First-principles data

| Compound | Space group | Case | Theory | Remark | Result | experiment |
|---|---|---|---|---|---|---|
| YScAl4N6 | Pm | - | PW91 | doubtful: it includes the strain energy of another functional's geometry | energy of mixing from YSc5N6 and YAl5N6 in the P2/m structure 84.00 meV/atom | - |
| HfZrN2 | P-6m2 | (11-20) surface, 7.9 Å film | SevenNet-l3i5 (machine-learned potential) | - | surface energy 1.98 J/m² | - |
| Ga2Al2N2AsP | #3 | neutral interstitial O atom, 32-atom simulation cell, with respect to the elemental phases | MACE-MPA-0 (machine-learned potential) | doubtful: it relaxed to a cell whose proportions differ from the given one's by over 8% | formation energy -2.17 eV | - |
| Sc3AlInN5 | #8 | - | DFT (r2SCAN) | - | volume 11.1 Å³ per atom | - |
| HfTiZr2O8 | Fmm2 | F substituting for O (4-fold site), 1 in 16 | DFT (r2SCAN) | - | lattice constant a 7.361 Å; lattice constant b 6.930 Å; lattice constant c 10.42 Å; mean distance from the doped site to its nearest neighbour 2.035 Å; change in volume per atom 0.519 % | - |
| (001) AgAl3 surface | #12 | 5.0 Å slab | DFT-PBE | - | work function 4.24 eV | - |
| CdZnTeSe | R3m | - | MACE-MPA-0+D3(BJ) (machine-learned potential) | doubtful: the cell and its end members may not have kept one structure | energy of mixing from CdZnTe2 and CdZnSe2 in the R3m structure 58.92 meV/atom | - |
| GeIn2Te4 | - | neutral Ge-on-In antisite in a sheet, calculated in a cell of 28 atoms | DFT (r2SCAN) | - | height between the outermost atoms 10.43 Å; mean outward shift of the defect site's first shell of neighbours -0.006 Å; largest shift of a host atom 0.103 Å | - |
| Zn2SO | P-4m2 | - | DFT (r2SCAN) | doubtful: it includes the strain energy of another functional's geometry | energy of mixing from ZnO and ZnS in the F-43m structure 107.5 meV/atom | - |
| Pt2AuAg | C2/m | (010) surface, 8.4 Å film | DFT-PBEsol | - | surface energy 1.83 J/m² | - |
| Sr | Fm-3m | - | DFT-PBE | - | lattice constant a 6.027 Å; density 2.658 g/cm³; mean distance to the nearest neighbour 4.262 Å; mean distance from Sr to its 12 nearest neighbours 4.262 Å | a = 6.085 Å (α, cF4), density = 2.64 g/cm³ (fcc) |
| Mn3Pt | #194 | - | DFT (LDA) | - | lattice constant a 5.115 Å; lattice constant c 3.964 Å; density 13.31 g/cm³; mean distance to the nearest neighbour 2.380 Å; shortest distance between two atoms 2.322 Å | - |
| CaMn2P2 | #164 | - | PET-OMat-S (machine-learned potential) | - | volume 17.0 Å³ per atom | - |
| MoSSe | P63mc | sheet, 2 layers | DFT (r2SCAN) | doubtful | electron affinity 3.70 eV | - |
| Fe4Co | #139 | - | r²SCAN+rVV10 | - | density of states within about 0.2 eV of the Fermi level 0.429 states/eV per atom; spin polarisation near the Fermi level -43.93 %; largest spin moment on one atom 2.831 μB | - |
| Bi3SbTe6 | #6 | free-standing 2D crystal, thickness 1 layer | DFT (LDA) | - | electron effective mass 0.09 electron masses | - |